Calculated properties

Task: estimate the r²SCAN result for B8Ru3V in No. 25.
Answer: ρ_calc 6.97 g/cm^3, energy relative to competing phases 60 meV/atom, cohesive energy (E_coh) 6.46 eV/atom and DOS at the Fermi level 0.25 per eV per atom

Task: estimate the HSE06 result for CaMn2Sb2 in No. 164.
Answer: computed minimum direct energy gap 1.95 eV

Q: What does r2SCAN+rVV10 give for wurtzite ZnS in P63mc?
A: The magnetization M is 0.00 μB per atom.

Q: What does perturbation theory for the dielectric response (r2SCAN) give for Ba2BrFH2 in No. 156?
A: The electronic dielectric constant used for the polaron calculation is 3.53.